Simulation summary

- hexagonal Ti3C2Si [P6_3/mmc], +1% uniaxial strain parallel to [1-100]: DFT-LDA electronic DOS in a window of about ±0.4 eV centered on the Fermi energy 0.315 states/eV per atom